{"compound": "a-InGaZnO (In:Ga:Zn = 3:1:2)", "system": "O atom (of those within 4 Å) whose 1s level changes most at an O vacancy holding one H (charge -1; with two electrons trapped on metals)", "method": "r2SCAN ΔSCF", "remark": "not checked against measurements; a learned potential made the glass; most sites may ionize in a larger cell; some sites aren't minima in HSE06; some sites include a lasting rearrangement of the glass; most sites are probably less stable than at charge +1", "1σ width of the O 1s core-level shift (CLS) distribution for 22 sites [eV]": 0.41}
{"compound": "amorphous indium-zinc oxide (1:1 In:Zn)", "system": "O atom (of those within 4 Å) whose 1s level changes most at an O vacancy holding one H (charge -1; with two electrons trapped on metals)", "method": "LAK ΔSCF on r2SCAN geometries", "remark": "not checked against measurements; a learned potential made the glass; most sites may ionize in a larger cell; some sites aren't minima in HSE06; most sites are probably less stable than at charge +1", "1σ width of the O 1s core-level shift (CLS) distribution for 18 sites [eV]": 0.44}